{"compound": "(101)-oriented SiO2 in the alpha-cristobalite phase with 4.9 surface F atoms per nm²", "system": "etch step (*O)SiF3 + CHF3(g) → *OCHF2 + SiF4(g) (CHF3 breaking the last Si-O back bond; once the site has reacted with 2 HF), 1.63 nm² cell", "method": "r2SCAN+rVV10", "remark": "not checked against measurements", "binding energy of the reactant to the surface (negative if bound) [eV]": -0.22, "ΔE (separated reactants → separated products) [eV]": -0.05, "reaction energy from separated reactants to adsorbed products [eV]": -0.31, "desorption energy of the gas-phase product [eV]": 0.26}
{"compound": "Si(100)-(2×1):Cl with one Cl on each dimer atom", "system": "etch step (*Si)2(*SiCl)SiCl + HCl(g) → (*Si)(*SiCl)SiCl2 + *SiH (HCl breaking the Si-Si back bond), 1.18 nm² cell", "method": "RPBE//r2SCAN+rVV10", "remark": "not checked against measurements", "initial-state adsorption energy E_ads (negative values indicate binding) [eV]": 0.07, "reaction energy referenced to the separated reactants [eV]": 0.96}
{"compound": "Cl/Si(001)-(2×1)", "system": "reaction GeCl2(g) + Cl* → GeCl3* (insertion in a surface bond) at a surface Ge atom next to Ge, 2.36 nm² cell", "method": "r2SCAN+rVV10", "remark": "not checked against measurements", "binding energy before reaction (negative if bound) [eV]": -0.39, "energy of reaction, from isolated reactants to product [eV]": -0.73}
{"compound": "unpassivated monoclinic HfO2(-111) surface", "system": "reaction ZrCl4 → ZrCl3* + Cl* (dissociative adsorption), 1.31 nm² cell", "method": "RPBE//r2SCAN+rVV10", "remark": "not checked against measurements", "binding energy before reaction (negative if bound) [eV]": -1.05, "energy of reaction, from isolated reactants to product [eV]": -0.74}